First-principles data

Formula & Space group & System & Theory & Remark & Result \\
\hline
Ga5Ni4Ru & P4/mmm, tetragonal & - & MACE-MPA-0 (machine-learned potential) & without LO-TO splitting & top optical phonon 216 cm-1 \\
CuCrO2 & Cmcm & neutral Cu vacancy, 32-atom cell & DFT-PBEsol & - & mean outward shift of the defect site's first shell of neighbours 0.062 Å; largest shift of a host atom 0.065 Å \\
AgCuPd3Sr & P63/mmc, hexagonal & - & MACE-MPA-0 (machine-learned potential) & - & energy of formation -0.3 eV/atom \\
Al2NbO8Ta & P2, monoclinic & - & DFT-r2SCAN & doubtful & hole mass (harmonic mean over directions) 1.561 m_e \\
CrMn2Rh12W & I4/mmm, tetragonal & - & DFT-PBEsol & - & net moment 0.4 μB/atom \\
CoFeMnPd(110) slab & P4mm, tetragonal & 7.7 Å film & BLYP & - & work function 4.0 eV \\
Au6MgZr & C2/m, monoclinic & Ti substitutional on Zr (Ti(Zr)), 1 in 4 & optPBE-vdW & - & density of states within about 0.4 eV of the Fermi level 0.422 states/eV per atom \\
Ru3Co & P63/mmc & - & DFT-r2SCAN & - & density of states within about 0.2 eV of the Fermi level 0.928 states/eV per atom \\
AlMnPt2(110) slab & P4/mmm, tetragonal & 16.1 Å film & DFT-PBEsol & not the ground state & density of states within about 0.2 eV of the Fermi level 0.415 states/eV per atom; spin polarisation near the Fermi level -14.91 %; largest spin moment on one atom 4.198 μB \\
TiTaMo2 & P4/mmm & V substituting for Ta, 1 in 8 & r²SCAN+SOC & - & density of states within about 0.4 eV of the Fermi level 1.170 states/eV per atom \\
AgAl2Ni(110) slab & P4/mmm, tetragonal & 12.3 Å film & TM & - & work function 4.6 eV \\
IMgSbSe2(010) slab & C2/m, monoclinic & 6.1 Å film & DFT (LDA) & doubtful: it includes the strain energy of another functional's geometry & surface energy 0.7 J/m2 \\